r²SCAN ΔSCF gives an O atom (bonded to 3 Hf at 2.07 to 2.18 Å; 4.1 Å into the amorphous HfO2 from the electrode's outer plane) in a stack of a-HfO2 between two TiN(001) contacts (remark: atoms' shifts narrowly missed their lab check; one small model of the interface; the stack has a lower, rebuilt form; the oxide's binding energies are probably too high) an O 1s core-electron binding energy (CEBE) from the Fermi level, with one-line calibration to experiment of 531.17 eV.
r²SCAN ΔSCF on r²SCAN+rVV10 geometries gives a surface O atom (bonded to Ga and In, and to In of the adsorbate; 0.8 Å below the adsorbate-free surface's top heavy atom) beside reacted (3-dimethylaminopropyl)dimethylindium (split into C6H15InN (on O) and CH3 (on In)) on bare amorphous InGaZnO4 (coverage 0.86 per nm²) (remark: its lab check passed, but had no case like this; one small patch, and a learned potential made the glass; other products may be lower) an O 1s core-electron binding energy (CEBE) from the adsorbate-free substrate's vacuum level on a scale anchored to one measured line of 536.06 eV, an O 1s binding energy shift relative to the substrate peak of 0.02 eV, an O 1s core-level shift excluding final-state screening, relative to the same line of the substrate of -0.07 eV and a core-hole screening contribution to the O 1s BE shift relative to the substrate signal of 0.09 eV.
PBEsol ΔSCF on r²SCAN+rVV10 geometries gives a surface O atom (bonded to Si, and to Sn of the adsorbate; 0.4 Å below the adsorbate-free surface's top heavy atom) beside the adsorbed product of the step O-Sn(NMe2)3* → O-SnH(NMe2)2* + MeN=CH2 (earlier: Sn(NMe2)4 binds at O-H and loses NMe2 as HNMe2) on α-cristobalite SiO2 (101) with silanol number αOH = 4.9 nm⁻² (single silanols) (surface coverage 0.61 nm⁻²) (remark: its lab check passed, but had no case like this; the product may have lower forms) an O 1s core-electron binding energy (CEBE) from the adsorbate-free substrate's vacuum level on a scale anchored to one measured line of 537.13 eV and an O 1s binding energy shift relative to the substrate peak of -0.81 eV.
PBEsol ΔSCF on r²SCAN+rVV10 geometries predicts that a surface O atom (bonded to 3 Ti, and to Al of the adsorbate; level with the adsorbate-free surface's top heavy atom) beside intact adsorbed AlEt3 on (111) surface of TiN with a full oxygen overlayer where the next nitrogen layer would lie and hydrogen on every third oxygen atom (surface coverage 1.08 nm⁻²) (remark: its lab check passed, but had no case like this; an idealized termination) has an O 1s core-level binding energy (CLBE, Fermi-level reference, aligned to one measured peak) of 530.93 eV.
r²SCAN ΔSCF on r²SCAN+rVV10 geometries predicts that a surface O atom (bonded to 2 Hf, and to B of the adsorbate; 0.1 Å below the adsorbate-free surface's top heavy atom; one of 2 alike) beside reacted BCl3 (split into BCl2 (on Hf and O) and Cl (on Hf)) on clean monoclinic HfO2(001) slab (surface coverage 0.95 nm⁻²) (remark: its lab check passed, but had no case like this; the surface is metastable, as it has a lower form; other products may be lower) has an O 1s core-electron binding energy (CEBE) from the adsorbate-free substrate's vacuum level on a scale anchored to one measured line of 536.73 eV, an O 1s binding energy shift relative to the substrate peak of 0.68 eV, an O 1s core-level shift excluding final-state screening, relative to the same line of the substrate of 0.05 eV and a core-hole screening contribution to the O 1s BE shift relative to the substrate signal of 0.63 eV.
PBEsol ΔSCF on r²SCAN geometries gives an O atom (bonded to 2 Hf at 2.00 to 2.03 Å and 1 Ru at 2.32 Å; 2.4 Å into the amorphous HfO2 from the electrode's outer plane) in a stack of amorphous HfO2 MIM capacitor with Ru(0001) electrodes (remark: atoms' shifts narrowly missed their lab check; one small model of the interface; the stack has a lower, rebuilt form; the oxide's binding energies are probably too high) an O 1s core-electron binding energy (CEBE) from the Fermi level, with one-line calibration to experiment of 530.29 eV.
PBEsol ΔSCF on r²SCAN+rVV10 geometries gives an O atom (bonded to C, and to Ti of the surface) of intact adsorbed CoCp(CO)2 on TiSi2(001) (Strukturbericht C54, clean surface) (surface coverage 0.64 nm⁻²) (remark: its lab check passed, but had no case like this; the thin slab distorts; the surface is metastable, as it has a lower form; at best metastable, as a reacted form is lower; a bond of the surface opens) an O 1s core-level binding energy (CLBE, Fermi-level reference, aligned to one measured peak) of 531.68 eV.
PBEsol ΔSCF on r²SCAN+rVV10 geometries gives an O atom (in CH3O3S; bonded to S, and to 2 Mo of the surface) of reacted MeSO3H (split into CH3O3S (on Mo) and H (on O)) on Mo(110)-(2×1) with 0.5 ML of O in threefold hollow sites (surface coverage 0.89 nm⁻²) (remark: its lab check passed, but had no case like this; other products may be lower) an O 1s core-level binding energy (CLBE, Fermi-level reference, aligned to one measured peak) of 532.62 eV.
PBEsol ΔSCF on r²SCAN+rVV10 geometries gives an O atom (bonded to C; accepting an H bond from O) of gaseous hexafluoroacetylacetone (enol) (Hhfac) (in the isolated-molecule limit) an O 1s BE (vs. E_vac, one-point calibration to experiment) of 538.94 eV and an O 1s binding energy shift relative to O bonded to 2 H in gas-phase H2O of -0.96 eV.
HSE06 ΔSCF on r²SCAN+rVV10 geometries gives an O atom (bonded to C, and to Si of the surface; O-C 1.31 Å, O-surface Si 1.83 Å) of intact adsorbed W(CO)6 on clean (100) surface of silicon with p(2×2) ordering of buckled dimers (surface coverage 0.85 nm⁻²) (remark: its lab check passed, but had no case like this; at best metastable, as a reacted form is lower; less sure, as electrons probably drifted into a level that the hole pulls down) an O 1s core-electron binding energy (CEBE) from the adsorbate-free substrate's vacuum level on a scale anchored to one measured line of 537.23 eV.
HSE06 ΔSCF on r²SCAN+rVV10 geometries gives a surface O atom (bonded to H and 2 Al, and to Sn of the adsorbate; donating 2 H bonds to O; 0.1 Å above the adsorbate-free surface's top heavy atom) beside reacted SnF4 (split into F3HOSn (with OH from the slab, on O) and F (on Al)) on (0001)-oriented α-Al2O3 with its surface hydroxylated to 15.3 bridging OH per nm² (surface coverage 0.73 nm⁻²) (remark: its lab check passed, but had no case like this; other products may be lower) an O 1s core-electron binding energy (CEBE) from the adsorbate-free substrate's vacuum level on a scale anchored to one measured line of 536.95 eV and an O 1s binding energy shift relative to the substrate peak of 2.79 eV.
PBEsol ΔSCF on r²SCAN+rVV10 geometries gives an O atom (bonded to C, and to 2 Ru of the surface; accepting an H bond from O) of intact adsorbed hexafluoroacetylacetone (enol) on Ru(0001)-p(2×2)-O (θ = 1/4, hcp sites) (surface coverage 0.99 nm⁻²) (remark: its lab check passed, but had no case like this) an O 1s core-level binding energy (CLBE, Fermi-level reference, aligned to one measured peak) of 531.09 eV.
RPBE ΔSCF on r²SCAN+rVV10 geometries predicts that an O atom (bonded to H and C, and to Ru of the surface) of intact adsorbed iPrOH on pristine RuAl (110) facet (surface coverage 1.00 nm⁻²) (remark: its lab check passed, but had no case like this) has an O 1s core-level binding energy (CLBE, Fermi-level reference, aligned to one measured peak) of 533.08 eV.
PBEsol ΔSCF on r²SCAN+rVV10 geometries predicts that an O atom (bonded to C, and to Si of the surface) of intact adsorbed acetic acid on bare β-Si3N4(0001) (coverage 0.67 per nm²) (remark: its lab check passed, but had no case like this; the surface is metastable, as it has a lower form; at best metastable, as a reacted form is lower) has an O 1s core-electron binding energy (CEBE) from the adsorbate-free substrate's vacuum level on a scale anchored to one measured line of 537.45 eV.
PBEsol ΔSCF on r²SCAN+rVV10 geometries gives an O atom (in C2H3O2; bonded to C, and to 2 Y of the surface) of reacted acetic acid (split into C2H3O2 (on Y) and H (on O)) on adsorbate-free Y2O3(111) in the bixbyite structure (surface coverage 0.52 nm⁻²) (remark: its lab check passed, but had no case like this; other products may be lower) an O 1s core-electron binding energy (CEBE) from the adsorbate-free substrate's vacuum level on a scale anchored to one measured line of 536.82 eV and an O 1s binding energy shift relative to the substrate peak of 2.77 eV.
HSE06 ΔSCF on r²SCAN+rVV10 geometries gives an O atom (bonded to C; the lower in binding energy of 2 such; one of 3 alike) of gaseous pentacarbonyliron (Fe(CO)5) (in the isolated-molecule limit) an O 1s BE (vs. E_vac, one-point calibration to experiment) of 539.87 eV and an O 1s binding energy shift relative to O bonded to 2 H in gas-phase H2O of -0.03 eV.
PBEsol ΔSCF on r²SCAN geometries gives an O atom (bonded to 2 Al at 1.76 to 1.79 Å and 1 Ru at 2.12 Å; 2.2 Å into the amorphous Al2O3 from the electrode's outer plane) in a stack of amorphous Al2O3 MIM capacitor with Ru(0001) electrodes (remark: atoms' shifts narrowly missed their lab check; one small model of the interface; the stack has a lower, rebuilt form; the oxide's binding energies are probably too high) an O 1s core-electron binding energy (CEBE) from the Fermi level, with one-line calibration to experiment of 530.30 eV.
r²SCAN ΔSCF on r²SCAN+rVV10 geometries gives a surface O atom (bonded to H and 5 Mg; donating 2 H bonds to O; 0.2 Å above the adsorbate-free surface's top heavy atom) beside reacted acetylacetone (enol) (split into C5H7O2 (on Mg) and H (on O)) on pristine MgO (100) facet (surface coverage 0.71 nm⁻²) (remark: other products may be lower) an O 1s core-electron binding energy (CEBE) from the adsorbate-free substrate's vacuum level on a scale anchored to one measured line of 536.24 eV, an O 1s binding energy shift relative to the substrate peak of 2.37 eV, an O 1s core-level shift excluding final-state screening, relative to the same line of the substrate of 1.84 eV and a core-hole screening contribution to the O 1s BE shift relative to the substrate signal of 0.53 eV.